Compound  Space group  Case  Method  Remark  ²⁵Mg A-tensor eigenvalue closest to zero [MHz]  Principal value of A(²⁵Mg) with the second-largest magnitude [MHz]  Largest-magnitude ²⁵Mg A-tensor eigenvalue [MHz]
MgO  Fm-3m  Os on Mg's site, charge +3, spin 3/2, about Oh symmetry, nucleus: Mg with 6 O at 2.03 to 2.18 Å, 3.06 Å from the atom with the most spin, mean of 12 alike  HSE06  the isotropic part lacks core polarization  -0.49  -0.50  -1.05